- hydroxylated α-cristobalite SiO2(101) (single silanols, 4.9 OH/nm²), band of the bend of OH bonded to Si (mixed with the C-C stretch of CH3 bonded to C; the lower in wavenumber of 2 such; 2 modes per cell) at the reacting site after the step O-SiMe3* + SiH2(NEt2)2 → O-SiH2(NEt2)* + SiMe3(NEt2) (earlier: SiMe3(NMe2) binds at O-H and loses NMe2 as HNMe2), computational cell 1.6 nm² in area: r2SCAN+rVV10 (remark: the product may have lower forms) band composition (share of the assigned motion) 40 %